DFT results

Compound; Case; Theory; Remark; ⁶⁷Zn NMR quadrupolar coupling parameter C_Q [MHz]
amorphous multicomponent oxide with In, Ga and Zn cations in a mole ratio of 5:1:3; Zn atom (bonded to 4 O at 1.90 to 2.09 Å), non-defective cell, melt-quench realization 1; r²SCAN with semicore states; "such values missed their lab check; a learned potential made the glass"; -29.4